compound & symmetry & method & result \\
\hline
PbLuAuSe3 & #63 & HSE06 & computed least direct gap 1.64 eV \\
UTa2B6 & P6/mmm & r2SCAN & bulk modulus 271 GPa \\